| Crystal | Symmetry | observed | Method | Remark | Enthalpy of formation [eV/atom] |
|---|---|---|---|---|---|
| TaMnCoAl | F-43m | - | LDA | - | -0.43 |
| Zn2HgTe3 | Imm2 | - | PBE | - | -0.36 |
| HfN | F-43m | HfN (B1, Fm-3m): formation enthalpy -88.2 kcal/mol, or -1.91 eV/atom (298 K) | revPBE | doubtful: it includes the strain energy of another functional's geometry | -1.51 |
| Ba3SiO | Pm-3m | - | PBE | - | -1.17 |
| AgAu3O2 | R-3m | - | AM05 | - | 0.11 |
| K2BaSi4 | Ima2 | - | PET-OMat-S (machine-learned potential) | - | -0.16 |
| In3GaAs3Bi | Amm2 | - | PET-OMat-S (machine-learned potential) | - | -0.11 |
| AgInSn | Amm2 | - | PET-OMat-S (machine-learned potential) | doubtful: it relaxed to a cell whose proportions differ from the given one's by over 8% | 0.00 |